Computed values

Task: estimate the RPBE result for adsorbed HCHO on bare Rh(111) (coverage 1.01 per nm², intact).
Answer: shortest C(adsorbate)-Rh(surface) bond length 2.09 Å

Task: estimate the collision theory for hard spheres 5 Å across result for the gas-phase oxidative addition Rh(MeCp) + SiH2Cl2 → Rh(SiH2Cl)(MeCp)Cl (remark: not checked against measurements; no saddle was found, and the real rate may be far lower; needs a change of spin, so may be far slower; may be far slower at low pressure).
Answer: upper bound on log10(k∞/cm³ molecule⁻¹ s⁻¹) on the triplet surface at 100 °C -9.6, upper bound on log10(k∞/cm³ molecule⁻¹ s⁻¹) on the triplet surface at 200 °C -9.5, upper bound on log10(k∞/cm³ molecule⁻¹ s⁻¹) on the triplet surface at 300 °C -9.5 and upper bound on log10(k∞/cm³ molecule⁻¹ s⁻¹) on the triplet surface at 400 °C -9.4

Task: estimate the r2SCAN result for Si on the Pb site (Si_Pb) in tetragonal TiPbO3.
Answer: nearest-neighbour Si–O distance, charge state +2 1.68 Å, Si displacement from the ideal lattice site, charge state +2 1.50 Å, nearest-neighbour Si–O distance, charge state +1 1.77 Å, Si displacement from the ideal lattice site, charge state +1 1.01 Å, nearest-neighbour Si–O distance, charge state 0 1.93 Å and Si displacement from the ideal lattice site, charge state 0 0.70 Å

Q: What does ωB97M-V//ωB97X-D3(BJ) give for the gas-phase electron-impact dissociative ionization BBr2 + e⁻ → Br⁺ + BBr + 2e⁻ (remark: not checked against measurements)?
A: The 0 K thermochemical limit for the reaction is 14.33 eV.

Task: estimate the transition-state theory on ωB97M-V//r²SCAN+rVV10 result for the reaction BH2* → BH* + H* (decomposition of an adsorbed fragment; the group's H moves to a surface C atom that is two bonds from its site) at two neighbouring top atoms (C-BH2 and bare C) on otherwise H-covered 4H-SiC(000-1) (0.98 nm² cell) (remark: r2SCAN+rVV10 missed its lab check on barriers).
Answer: log10 of the rate constant in s⁻¹ at 1100 °C 8.6, log10 of the rate constant in s⁻¹ at 1350 °C 9.3 and log10 of the rate constant in s⁻¹ at 1600 °C 9.8

Task: estimate the HISS result for a Si dangling bond (backed by two Ge and one O) near the interface of HfO2/SiO2 on Si0.75Ge0.25(001) strained to Si (0.4 Å into the Si0.75Ge0.25 from interface 4, the lower (001) face of Si0.75Ge0.25 against SiO2, total charge 0, reaction: Si-F + H2O → Si-OH + HF) (remark: one path at one site in one model; not checked against measurements).
Answer: E(TS) w.r.t. isolated passivated site (q = 0) + gas-phase H2O 1.18 eV and energy of the final state with respect to the neutral passivated site alone and a free H2O molecule 0.75 eV

Task: estimate the binary-encounter-Bethe (BEB) theory on Hartree-Fock orbitals with an ωB97M-V threshold result for gaseous TiCl2(OEt) (name: dichloro(ethoxo)titanium) (remark: not checked against measurements; Hartree-Fock's electronic state may differ from DFT's).
Answer: electron-impact ionization rate constant (Maxwellian EEDF, Te = 2 eV) 4.5e-16 m³/s, electron-impact ionization rate constant (Maxwellian EEDF, Te = 3 eV) 3.4e-15 m³/s, electron-impact ionization rate constant (Maxwellian EEDF, Te = 5 eV) 2.1e-14 m³/s and electron-impact ionization rate constant (Maxwellian EEDF, Te = 10 eV) 1.1e-13 m³/s

Task: estimate the RPBE//rev-vdW-DF2 result for the splitting of surface-bound Mo(NH2)I3 into surface-bound Mo(NH)I3 and one hydrogen adatom on the (001) face of beta-Mo2N terminated by molybdenum and nitrogen (remark: this method puts whole depositions too far uphill; the program warned about an electronic state; close to its periodic image, so may depend on the cell's size).
Answer: reaction energy with each species adsorbed separately 0.01 eV

Q: What does ωB97M(2)//PBE0-D3(BJ) give for the gas-phase reaction Al(NMe2)(OH)2 → Al(OH)2 + NMe2 (remark: not checked against measurements)?
A: The bond dissociation enthalpy at 298 K is 387.9 kJ/mol.

Q: What does transition-state theory on rev-vdW-DF2//r²SCAN+rVV10 give for tetrakis(dimethylamido)molybdenum adsorbed on OH-terminated amorphous TiO2 (4.1 OH nm⁻²) (1.46 nm² cell) (remark: not checked against measurements; an electron probably moves on adsorption; one patch of a glass that a learned potential made)?
A: The Arrhenius E_des for intact molecular desorption at 250 °C is 1.76 eV, the log10 of the rate constant for non-dissociative desorption in s⁻¹ at 150 °C is 0.9, the log10 of the rate constant for non-dissociative desorption in s⁻¹ at 250 °C is 4.9, the log10 of the rate constant for non-dissociative desorption in s⁻¹ at 350 °C is 7.6 and the log10 of the rate constant for non-dissociative desorption in s⁻¹ at 450 °C is 9.5.

Q: What does PBEsol + Boltzmann transport with a constant relaxation time give for PdTiSi (#62) (r2SCAN structure, axes b < a < c) (remark: the same calculation in r2SCAN missed its lab check on Hall coefficients for a constant mean free path; a component's sign depends on the scattering that is assumed)?
A: The ordinary low-field Hall coefficient RH for B ∥ a at 295 K (negative for electrons) is -37.4 ×10⁻¹⁰ m³/C, the ordinary low-field Hall coefficient RH for B ∥ b at 295 K (negative for electrons) is 47.2 ×10⁻¹⁰ m³/C, the low-field ordinary Hall coefficient RH at 295 K for B ∥ c is -16.4 ×10⁻¹⁰ m³/C and the 295 K ordinary Hall coeff. (low field, avg. over directions, − for electrons, + for holes) is -2.23 ×10⁻¹⁰ m³/C.

Task: estimate the scalar-relativistic PBE0 result for an isolated pair of neutral Lu and W atoms (lowest electronic state found, relative to the separate atoms) (remark: not checked against measurements; lacks spin-orbit coupling, which matters here).
Answer: energy relative to the separated atoms at R = 1.8 Å 3.411 eV, energy relative to the separated atoms at R = 2 Å 0.098 eV and energy relative to the separated atoms at R = 2.2 Å -0.981 eV

Task: estimate the r²SCAN + SOC + Boltzmann transport with a constant relaxation time result for PdTa (#129) (r2SCAN structure) (remark: the same calculation in r2SCAN missed its lab check on Hall coefficients for a constant mean free path; a component's sign depends on the scattering that is assumed; so anisotropic that a polycrystal's value can lie far from the mean).
Answer: ordinary low-field Hall coefficient RH for B ∥ a at 295 K (negative for electrons) 1.53 ×10⁻¹⁰ m³/C, low-field ordinary Hall coefficient RH at 295 K for B ∥ c -0.069 ×10⁻¹⁰ m³/C and 295 K ordinary Hall coeff. (low field, avg. over directions, − for electrons, + for holes) 0.995 ×10⁻¹⁰ m³/C

Task: estimate the ωB97X-D3(BJ) result for gaseous MoO2Cl(OiPr) (name: chloro(isopropoxo)dioxomolybdenum).
Answer: θ_max(O–Mo–O) 110 °

Task: estimate the transition-state theory on r²SCAN+rVV10 result for the reaction ZrCp(NMe2)3 → ZrC11H23N3* (in which the surface's N-Si bond parts; ZrCp(NMe2)3 = (cyclopentadienyl)tris(dimethylamido)zirconium) on amorphous Si3N4 surface with 4.3 NH2 nm⁻² and 4.3 NH nm⁻² (1.16 nm² cell, gas at 10 Pa) (remark: this method missed its lab check on sticking probabilities; its edge-sharing tetrahedra may be unusually reactive; one patch of a glass that a learned potential made; the slab has a lower form; with estimated vibrations).
Answer: log10 of the frequency factor for reaction of the adsorbed molecule in s⁻¹ at 250 °C 10.9 and log10[k(250 °C)/s⁻¹] for the adsorbed precursor state reacting -4.1

Q: What does PBEsol on HSE06 geometries give for a Ge vacancy (charge 0; 0.5 Å into the Si0.75Ge0.25 from the interface; nearest its centre are O at 1.5 Å, Si at 2.2 Å and Ge at 2.4 Å) in a stack of SiO2 on Si0.75Ge0.25(001) biaxially strained to the Si lattice constant (remark: atoms' shifts narrowly missed their lab check; one small model of the interface; the alloy is an ordered stand-in; atoms move off their sites)?
A: The defect-induced O 1s core-level binding-energy shift without final-state effects, for an individual atom 3.0 Å from the defect centre is 0.03 eV, the defect-induced Si 2p core-level binding-energy shift without final-state effects, for an individual atom 3.2 Å from the defect centre is 0.33 eV, the defect-induced Si 2p core-level binding-energy shift without final-state effects, for an individual atom 3.4 Å from the defect centre is 0.37 eV, the change in O 1s binding energy on introducing the defect (initial-state model, single atom, lower in value of 2 kinds of site 3.5 Å from the defect centre) is -0.06 eV, the defect-induced initial-state O 1s binding-energy shift for one atom 3.5 Å from the defect center (higher-valued of 2 site types at that distance) is 0.00 eV and the defect-induced Si 2p core-level binding-energy shift without final-state effects, for an individual atom 3.6 Å from the defect centre is 0.46 eV.

Q: What does harmonic transition-state theory on rev-vdW-DF2 give for the reaction SiHOC(CH3)(CHC(CH3)(O))* → acac* + SiH* on Ni(111) (acac: acetylacetonate) (remark: this method missed its lab check on barriers)?
A: The log10 of the forward rate coefficient in s⁻¹ at 200 °C is 5.1, the log10 of the forward rate coefficient in s⁻¹ at 300 °C is 6.5, the log10 of the forward rate coefficient in s⁻¹ at 400 °C is 7.5 and the log10 of the reverse reaction rate per site in s⁻¹ at unit coverages and 300 °C is 9.8.

Task: estimate the rev-vdW-DF2 result for the band of the symmetric Si-H stretch of SiH2 bonded to Cl and Ge (one mode per cell) at the reacting site after the step SiH2Cl2(g) → SiH2Cl* + Cl* (at two bonded surface atoms (bare Ge and bare Ge)) on Si(110) covered with hydrogen except at the reacting site (1.3 nm² cell) (remark: not checked against measurements; the product may have lower forms).
Answer: IR intensity per cell with the field normal to the surface 3.3 km/mol

Task: estimate the PBE0-D3(BJ)/SMD//B3LYP-D4 result for the aqueous cleavage of the B-O bond of [B(OH)3-OSiH3]⁻ (a cluster model of borosilicate glass) by HF with H3O⁺ (3 further explicit waters, etchant at 1 mol/L, its parts already together, dissociative path) (remark: this method missed its lab check; the change with temperature is unreliable).
Answer: lg(k/s⁻¹) per bond from Eyring theory at 80 °C and c(preassociated etchant) = 1 mol/L 7.2

Task: estimate the r2SCAN result for an In atom (bonded to 6 O; 2.66 Å from the defect) at interstitial H (charge -1; as a hydroxyl; nearest metals In at 2.6 Å, Ga at 2.7 Å, In at 2.7 Å, In at 2.7 Å and In at 2.8 Å) in amorphous 10:1:1 indium-gallium-zinc oxide (remark: not checked against measurements; a learned potential made the glass; it may ionize in a larger cell; metals trap two of the electrons, and in HSE06 such forms are almost never as stable as charge +1; without the cell's charged background, about 0.2 eV higher per unit of positive charge; with the core hole its sign may differ).
Answer: initial-state In 1s core-level shift (CLS) from the mean In binding energy in the defect-free film 0.14 eV and initial-state In 1s core-level shift (CLS) from the same atom's binding energy in the pristine structure -0.10 eV

Q: What does B2GP-PLYP-D3(BJ)//ωB97X-D3(BJ) give for the gas-phase electron-impact dissociative ionization Hf(SiCl3)Cl3 + e⁻ → Cl⁺ + Hf(SiCl3)Cl2 + 2e⁻ (remark: not checked against measurements)?
A: The 0 K thermochemical limit for the reaction is 18.38 eV.

Q: What does r²SCAN + a Boltzmann size-effect model give for Al3Ni5 (#65) ((110) top surface, current along [001], single crystal with fully diffuse surfaces, with the a axis shorter than b) (remark: not checked against measurements; its bulk resistivity comes from a calculation that missed its lab check)?
A: The resistivity of a 5 nm wide square wire at 295 K is 29.6 uOhm cm, the resistivity of a 10 nm wide square wire at 295 K is 20.6 uOhm cm and the resistivity of a 20 nm wide square wire at 295 K is 15.7 uOhm cm.

Q: What does scalar-relativistic r²SCAN give for a neutral C atom interacting with a neutral Mg atom in vacuum (lowest electronic state found, the interaction energy over the bare nuclei's repulsion) (remark: not checked against measurements)?
A: The screening function at r = 0.7 Å is 0.0516, the screening function at r = 0.8 Å is 0.0383, the screening function at r = 0.9 Å is 0.0293, the screening function at r = 1 Å is 0.0228, the screening function at r = 1.1 Å is 0.0177 and the screening function at r = 1.2 Å is 0.0131.

Task: estimate the harmonic transition-state theory on rev-vdW-DF2 result for NH3(a) + O(a) → NH2(a) + OH(a) on TaSi2(10-12) (Si-terminated) (remark: this method missed its lab check on barriers; the barrier may be too low, as DFT didn't follow the whole path).
Answer: log10 of the reverse reaction rate per site in s⁻¹ at unit coverages and 300 °C 7.0

Task: estimate the r²SCAN+rVV10 result for Ga0.75Sc0.25N (wurtzite), Al content 25% of cation sites (stress-free, one quasi-random Ga24Sc12Al12N48 cell).
Answer: (Z*11 + Z*22)/2 of Ga, mean, with axis 3 along c 2.66 e, mean Born effective charge of gallium parallel to the c axis 2.76 e, (Z*11 + Z*22)/2 of Al, mean, with axis 3 along c 2.66 e, mean Born effective charge of aluminum parallel to the c axis 2.77 e, (Z*11 + Z*22)/2 of Sc, mean, with axis 3 along c 3.00 e and mean Born effective charge of scandium parallel to the c axis 3.30 e

Q: What does RPBE on r²SCAN+rVV10 geometries give for one Zn atom on free-standing monolayer 1H-WSe2 with two neighbouring Se vacancies in the upper face (remark: the same calculation in r2SCAN+rVV10 missed its lab check)?
A: The adsorption energy at the most stable site, relative to the isolated atom (positive = bound) is -0.15 eV, the ETS (through-sheet penetration, free atom = 0) is 3.01 eV, the energy of the most strongly bound site measured from the adatom state on the pristine sheet is 0.02 eV and the transition-state energy of through-layer migration, adatom on the pristine layer as reference is 2.89 eV.

Q: What does r²SCAN on HSE06 geometries give for an O–O defect pair (O_i–O_i) in bixbyite In2O3 (charge +1, spin 1/2, about C1 symmetry, nucleus: In with 5 O at 2.06 to 2.20 Å, 3.02 Å from the atom with the most spin)?
A: The CQ(¹¹⁵In) is 192 MHz and the ∫(ρ↑ − ρ↓) dV over the atom's Voronoi cell is 0.003 electrons.

Q: What does r²SCAN with HSE06 band edges give for As on the Ge site (As_Ge) in hexagonal GeO2 (remark: this method missed its lab check on levels)?
A: The zero-phonon line for hole capture in charge state -1 is 3.85 eV, the relaxation energy E_rel (hole capture, initial charge -1) is 2.20 eV, the mean phonon energy Eph for capture of a hole by the -1 charge state is 30 meV, the S (Huang–Rhys, lower bound) for h⁺ capture at q = -1 is 74.1, the classical nonradiative hole-trapping barrier (defect charge -1 before capture) is 0.31 eV and the emission FWHM at 300 K for hole capture in charge state -1 is 0.83 eV.

Task: estimate the binary-encounter-Bethe (BEB) theory on Hartree-Fock orbitals with an ωB97M-V threshold result for gaseous TiF (name: titanium monofluoride) (remark: not checked against measurements; Hartree-Fock's electronic state may differ from DFT's).
Answer: electron-impact total ionization cross section (TICS) at 50 eV 4.84 Å², electron-impact total ionization cross section (TICS) at 70 eV 5.04 Å², electron-impact total ionization cross section (TICS) at 100 eV 4.96 Å², electron-impact total ionization cross section (TICS) at 200 eV 4.15 Å², electron-impact total ionization cross section (TICS) at 500 eV 2.61 Å² and electron-impact total ionization cross section (TICS) at 1000 eV 1.63 Å²

Q: What does HISS give for Se on O's site in InGaZnO4 (P2/m) (with its cations ordered, on the O site with 1 Ga + 3 In neighbours at a mean 2.15 Å, net spin 1 μB at charge +1 and 0 μB at charge 0, in a metastable form at charge +1) (remark: one charge is never the lowest (negative U))?
A: The mass-weighted displacement ΔQ between charge states +1 and 0 is 3.00 amu^½ Å and the ΔR_max between charge states +1 and 0 is 0.23 Å.

Q: What does ωB97X-D3(BJ) give for the transition state of the gas-phase silylation SiCl(CH3)3 + SiH4 → CH3SiCl(CH3)SiH3 + CH4 (singlet path)?
A: The magnitude of the imaginary vibrational frequency is 1348 cm^-1, the bond length d_Si–H of the additional bond between the two reacting species is 1.58 Å, the order of the additional silicon-hydrogen bond between the two reacting species from Mayer analysis is 0.36 and the net Hirshfeld charge on the first reactant moiety is -0.05 e.

Task: estimate the a mean-field microkinetic model on r²SCAN+rVV10//rev-vdW-DF2 (worse than guessing on published processes) result for thermally activated ALD of Al3Ti on aluminum-terminated Al3Ti(110) with TiF4 in the first half-cycle and Al(CH3CH(CH2)CH3)3 in the second (doses: 10 Pa for 2 s then 100 Pa for 10 s, with 5 s purges) (remark: this model missed its lab check; the cycles deposit an excess of the co-reactant's metal, off the film's composition, with solid AlF3 favoured; the co-reactant alone keeps depositing its own metal).
Answer: net Al atom uptake per ALD cycle at 200 °C 1200 atoms/nm² and net Ti atom uptake per ALD cycle at 200 °C 3.3 atoms/nm²